When the Ir(CH₂CHCH₂)(CO)₃/SiH₂I₂ thermal ALD process for IrSi on Si-terminated IrSi(011) (b < a < c) (doses: 10 Pa for 2 s then 100 Pa for 10 s, with 5 s purges) is calculated with a mean-field microkinetic model on r2SCAN+rVV10//rev-vdW-DF2 (worse than guessing on published processes) (remark: this model missed its lab check; growth from the precursor alone may be false; the model has no sink for the precursor's carbon, so any that stays limits growth; some by-products' volatility is assumed; unlimited, CVD-like growth from an endless supply of gas, off the film's composition, with solid C favoured), the net Ir growth per cycle (400 °C) is 20 atoms/nm² and the net Si growth per cycle (400 °C) is 34 atoms/nm².
When thermal ALD of iridium from (ethylcyclopentadienyl)(1,3-cyclohexadiene)iridium(I) and H₂ on Ir(111) (doses: 10 Pa for 2 s then 100 Pa for 10 s, with 5 s purges, chd: 1,3-cyclohexadiene) is calculated with a mean-field microkinetic model on optB88-vdW//rev-vdW-DF2 (worse than guessing on published processes) (remark: this model missed its lab check; the model has no sink for the precursor's carbon, so any that stays limits growth; no growth of Ir, with solid C favoured; that may be false, as this functional puts deposition too far uphill; not yet steady), the net Ir growth per cycle (300 °C) is 0.11 atoms/nm².